Simulation summary

Pb2Tc3O8 [P2/m], (001) surface / r2SCAN meta-GGA (remark: perhaps lowered by a distortion) / surface energy: 1.0 J/m²
orthorhombic Sn2Au [Cmce, #64], spin polarisation off / r2SCAN meta-GGA / density: 9.78 g/cm³ / cohesive energy: 3.32 eV/atom / states at Fermi level: 0.409 per eV per atom [experiment: Sn2Au (ε, orthorhombic, Pbca): density = 10.07 g/cm³]
tetragonal RhFe2Ta [P4/nmm, #129] / r2SCAN meta-GGA / volume: 14 Å³ per atom
epsilon-ZrH2 [I4/mmm] / r2SCAN meta-GGA / density: 5.64 g/cm³ / energy above competing phases: -58 meV/atom / cohesive energy: 4.09 eV/atom / states at Fermi level: 0.18 per eV per atom [experiment: density = 5.6 g/cm³ (298 K), cohesive energy = 4.19 eV per atom]
tetragonal Mn6V3C [I4/mmm, #139], double counting: fixed, bands: r2scan, kelvin: 600 / r2SCAN+DMFT at 600 K with a fixed double counting, paramagnetic / paramagnet's gap by DMFT: 0.0 eV / paramagnet's largest lasting local moment along one axis by DMFT: 1.55 μB / largest instantaneous local moment along one axis by DMFT: 2.52 μB
hexagonal Be3MgSiP4 [P6_3mc, #186] / r2SCAN meta-GGA / volume: 16 Å³ per atom
rhombohedral CuFe2Zr [R3m, #160] / r2SCAN meta-GGA / net magnetic moment: 0.0 μB per atom
orthorhombic RuFeY [Imma, #74], (101)-oriented surface / r2SCAN meta-GGA / surface energy: 1.9 J/m²
rhombohedral Mn3LaC [R-3m, #166] / r2SCAN meta-GGA / volume: 15 Å³ per atom
triclinic TaY2S5 [P-1, #2] / r2SCAN+rVV10 / formation energy: -1.9 eV per atom
2H-WS2 [P6_3/mmc, #194] / HSE06 hybrid DFT / calculated band gap: 1.6 eV [experiment: band gap = 1.35 eV (indirect)]
hexagonal MoHgSe2 [P-6m2, #187] / r2SCAN+rVV10 / calculated least direct gap: 0.62 eV
orthorhombic Sn4CrTi2 [Pbcm, #57] / r2SCAN meta-GGA / density: 7.00 g/cm³ / energy above competing phases: 58 meV/atom / cohesive energy: 3.86 eV/atom / states at Fermi level: 0.33 per eV per atom
cubic Fe12LaCsO20 [F23, #196] / HSE06 hybrid DFT / calculated band gap: 3.9 eV
orthorhombic Cr6Pd2NiRb6Te12 [Fmmm, #69] / r2SCAN+rVV10 / shear modulus: 10 GPa / Young's modulus: 26 GPa
La5Si3O [P63/mcm] / r2SCAN meta-GGA / volume: 26 Å³ per atom
orthorhombic SnCu3S4 [Pmm2, #25] / r2SCAN+rVV10 / volume: 19 Å³ per atom
Y2ZrGeTe6 [Fdd2] / PET-MAD, harmonic, on a structure that the potential relaxed and DFT didn't / lowest optical phonon at Γ (negative if imaginary) by a learned potential: 37 cm⁻¹ / highest phonon at Γ without the LO shift by a learned potential: 188 cm⁻¹ / lowest phonon among the waves that double the cell (negative if imaginary) by a learned potential: 20 cm⁻¹ / most imaginary phonon (negative, or 0 if there is none) by a learned potential: 0 cm⁻¹ / top of the phonon spectrum by a learned potential: 199 cm⁻¹ / mean phonon frequency by a learned potential: 103 cm⁻¹
tetragonal Zn2CdHgTe4 [I-42m, #121] / HSE06 hybrid DFT / calculated band gap: 1.4 eV
CaBe(CO3)2 [C2], (001) surface / r2SCAN meta-GGA / surface energy: 0.6 J/m²
BeAlAsTe [R3m] / r2SCAN meta-GGA / calculated band gap: 2.0 eV
monoclinic Cu3SiO4 [C2, #5] / HSE06 hybrid DFT / net magnetic moment: 0.0 μB per atom
ZrCo3Ga2 [P-3m1] / r2SCAN meta-GGA / formation energy: -0.3 eV per atom
trigonal SnZr2S6 [P-31m, #162] / r2SCAN+rVV10 / density: 3.93 g/cm³ / energy above competing phases: 62 meV/atom / cohesive energy: 5.07 eV/atom